Computed values

Formula, Symmetry, System, Functional, Remark, Result
Mo1 N4 W3, Pmn2_1, -, DFT (PBEsol), -, bulk modulus K 398 GPa
lithium antimonate (LiSbO3), R-3c, "(11-20) slab, film thickness 5.2 Å", HISS, -, computed smallest direct gap 4.130 eV
Hf12 S3 Te1, P1, -, DFT (PBEsol), -, ΔEf -0.66 eV/atom
As1 Cu1 Zn1, F-43m, -, MS-B86bl, -, density of states within about 0.4 eV of the Fermi energy 0.237 states/eV per atom
HfAgZn, P-62m, "neutral Ag-on-Hf antisite, 27-atom cell", HSEsol, -, density of states within about 0.4 eV of the Fermi energy 0.493 states/eV per atom
Ag1 In2 Sc3(10-10), P-3m1, film thickness 4.3 Å, PET-OMat-S (machine-learned potential), -, E_surf 1.10 J m⁻²
As1 Br1 S1, P2_1/m, "two-dimensional crystal, thickness of 2 layers", HSE06+D3, -, conduction band minimum below the vacuum level 4.58 eV
Sn2Si5CGe6, P1, "neutral Cu interstitial, 28-atom cell", DFT (PBEsol), doubtful, total spin moment per cell 0.194 Bohr magnetons; maximum site-projected spin moment 0.018 Bohr magnetons
Ga2 P1 Ti6, P-62m, "aluminum dopant on a gallium site (Al_Ga), 1/6 substitution", optB86b-vdW, -, density of states within about 0.4 eV of the Fermi energy 1.007 states/eV per atom
Ga1 Ir2 Y5, Fmmm, "mercury dopant on a gallium site (Hg_Ga), 1/4 substitution", DFT (r2SCAN), -, density of states within about 0.4 eV of the Fermi energy 0.866 states/eV per atom
Mo4 S2 Se5 Te1, Pm, -, DD-r2SCANH, -, computed energy gap 1.19 eV
Cd1 Hg2 S1 Te2, Cmc2_1, -, PET-OMat-S (machine-learned potential), -, atomic volume 33.0 Å³ per atom
IrNi3Si4, R3, "Co substituting for Ni, 1 in 12", MACE-MPA-0 (machine-learned potential), -, substitution energy -0.40 eV
Ga4 In4 S1 Se7, Cm, -, DFT-LDA, -, computed largest gap near EF 0.342 eV; computed highest occupied to lowest unoccupied eigenvalue gap 0.342 eV
PdSe2, Pa-3, "Pb substituting for Pd, 1 in 8", SOGGA, doubtful, substitution energy 1.18 eV
Na2MgIrO4, P2/m, -, MS-B86bl, doubtful: it includes the strain energy of another functional's geometry, ΔEf -1.45 eV/atom